Calculations on SbTaBi2I2 (space group P-6m2) with PBE+D3(BJ) yield an E_form of 0.1 eV per atom.